DFT results

CaAg<sub>6</sub>Au<sub>6</sub> [Immm] by r²SCAN => average Bader volume per Ca atom 15.0 Å3, average Bader volume per Ag atom 18.4 Å3, average Bader volume per Au atom 20.5 Å3
Ba2AgZrTe5 [Cmc21] by r2SCAN+rVV10 => average Bader volume per Ag atom 22.9 Å3, average Bader volume per Ba atom 27.7 Å3, average Bader volume per Zr atom 15.8 Å3, average Bader volume per Te atom 41.3 Å3
LaSc4Au5 [P4/mmm] by r²SCAN => average Bader volume per La atom 22.6 Å3, average Bader volume per Sc atom 11.0 Å3, average Bader volume per Au atom 27.9 Å3
ReN<sub>2</sub> [P2<sub>1</sub>/c] by r²SCAN => average Bader volume per Re atom 10.4 Å3, average Bader volume per N atom 8.2 Å3
CuMgZn<sub>2</sub>S<sub>4</sub> [I-42m] by r²SCAN => average Bader volume per Cu atom 13.5 Å3, average Bader volume per Mg atom 6.3 Å3, average Bader volume per Zn atom 13.1 Å3, average Bader volume per S atom 28.1 Å3
SrWMnP<sub>2</sub> [I-4m2] by r²SCAN => average Bader volume per Sr atom 18.9 Å3, average Bader volume per W atom 17.5 Å3, average Bader volume per Mn atom 11.9 Å3, average Bader volume per P atom 23.8 Å3
Y2SbP [R-3m] by r2SCAN+rVV10 => average Bader volume per Y atom 15.9 Å3, average Bader volume per Sb atom 39.5 Å3, average Bader volume per P atom 32.4 Å3
Cs3Li2UBr9 [P-3m1] by r2SCAN+U => average Bader volume per Cs atom 40.8 Å3, average Bader volume per Li atom 4.1 Å3, average Bader volume per U atom 19.9 Å3, average Bader volume per Br atom 41.8 Å3
Ca2CuAl4Ge2 [I4/mmm] by r²SCAN => average Bader volume per Ca atom 14.7 Å3, average Bader volume per Cu atom 28.3 Å3, average Bader volume per Al atom 10.8 Å3, average Bader volume per Ge atom 36.9 Å3
ordered Sn<sub>0.5</sub>Ge<sub>0.5</sub>Se [Pmc2<sub>1</sub>] by r2SCAN+rVV10 => average Bader volume per Sn atom 23.5 Å3, average Bader volume per Ge atom 20.4 Å3, average Bader volume per Se atom 28.7 Å3
Eu2(CN2)Cl2 [C2/m] by r²SCAN => average Bader volume per Eu atom 20.0 Å3, average Bader volume per C atom 6.5 Å3, average Bader volume per N atom 17.3 Å3, average Bader volume per Cl atom 30.9 Å3
AgAuSn [R-3m] by r²SCAN => average Bader volume per Ag atom 19.7 Å3, average Bader volume per Au atom 21.3 Å3, average Bader volume per Sn atom 24.3 Å3
KNaNdTaO<sub>5</sub> [P4/nmm] by r²SCAN => average Bader volume per K atom 20.1 Å3, average Bader volume per Na atom 8.1 Å3, average Bader volume per Nd atom 16.1 Å3, average Bader volume per Ta atom 10.5 Å3, average Bader volume per O atom 16.2 Å3
1T-TiSeS by r2SCAN+rVV10 => average Bader volume per Ti atom 9.1 Å3, average Bader volume per Se atom 27.6 Å3, average Bader volume per S atom 25.4 Å3
Ti2Co3Ir3 [Pmmm] by r²SCAN => average Bader volume per Ti atom 8.6 Å3, average Bader volume per Co atom 11.5 Å3, average Bader volume per Ir atom 17.9 Å3
Bi<sub>4</sub>CuTe<sub>7</sub> [P-3m1] by r2SCAN+rVV10 => average Bader volume per Bi atom 26.8 Å3, average Bader volume per Cu atom 15.0 Å3, average Bader volume per Te atom 37.6 Å3
V5Rh6Ge [Immm] by r²SCAN => average Bader volume per V atom 9.9 Å3, average Bader volume per Rh atom 16.9 Å3, average Bader volume per Ge atom 12.1 Å3
RbCoNbSe3 [P21/m] by r²SCAN => average Bader volume per Rb atom 27.5 Å3, average Bader volume per Co atom 12.8 Å3, average Bader volume per Nb atom 13.7 Å3, average Bader volume per Se atom 30.5 Å3
SrAg<sub>2</sub>Au<sub>10</sub> [Fmmm] by r²SCAN => average Bader volume per Sr atom 18.2 Å3, average Bader volume per Ag atom 15.9 Å3, average Bader volume per Au atom 20.1 Å3
FrPdPo [C2/m] by r2SCAN+rVV10 => average Bader volume per Fr atom 43.7 Å3, average Bader volume per Pd atom 24.6 Å3, average Bader volume per Po atom 43.9 Å3
Ca2Pd2Pt4P [I4/mmm] by r²SCAN => average Bader volume per Ca atom 11.9 Å3, average Bader volume per Pd atom 18.3 Å3, average Bader volume per Pt atom 21.2 Å3, average Bader volume per P atom 10.9 Å3
Nb<sub>4</sub>Pt<sub>5</sub>Ge<sub>5</sub> [I-4] by r²SCAN => average Bader volume per Nb atom 14.1 Å3, average Bader volume per Pt atom 24.2 Å3, average Bader volume per Ge atom 18.6 Å3
Au<sub>2</sub>PdIn [F-43m] by r²SCAN => average Bader volume per Au atom 18.9 Å3, average Bader volume per Pd atom 17.0 Å3, average Bader volume per In atom 15.2 Å3
Ba5BiP2 [I4/mcm] by r2SCAN+rVV10 => average Bader volume per Ba atom 32.1 Å3, average Bader volume per Bi atom 63.5 Å3, average Bader volume per P atom 38.8 Å3
Nb<sub>2</sub>InC MAX phase by r²SCAN => average Bader volume per Nb atom 14.4 Å3, average Bader volume per In atom 23.0 Å3, average Bader volume per C atom 11.4 Å3
Zr2Pt2Zn3 [C2/m] by r²SCAN => average Bader volume per Zr atom 14.2 Å3, average Bader volume per Pt atom 23.6 Å3, average Bader volume per Zn atom 14.2 Å3
Zr<sub>3</sub>Ge [P4<sub>2</sub>/n] by r²SCAN => average Bader volume per Zr atom 19.7 Å3, average Bader volume per Ge atom 25.4 Å3
beta-Zn<sub>3</sub>As<sub>2</sub>O<sub>6</sub> by r²SCAN => average Bader volume per Zn atom 11.0 Å3, average Bader volume per As atom 21.2 Å3, average Bader volume per O atom 14.8 Å3
La<sub>4</sub>GeSe<sub>2</sub>S [Imma] by r2SCAN+rVV10 => average Bader volume per La atom 23.4 Å3, average Bader volume per Ge atom 35.0 Å3, average Bader volume per Se atom 33.5 Å3, average Bader volume per S atom 29.7 Å3
CePt<sub>2</sub>In [P6<sub>3</sub>/mmc] by r²SCAN => average Bader volume per Ce atom 19.5 Å3, average Bader volume per Pt atom 23.5 Å3, average Bader volume per In atom 18.5 Å3
U<sub>3</sub>Cu<sub>4</sub>Ge<sub>4</sub> [Immm] by r²SCAN => average Bader volume per U atom 21.4 Å3, average Bader volume per Cu atom 13.9 Å3, average Bader volume per Ge atom 19.8 Å3
TiPd4Al [C2/m] by r²SCAN => average Bader volume per Ti atom 9.3 Å3, average Bader volume per Pd atom 18.4 Å3, average Bader volume per Al atom 6.0 Å3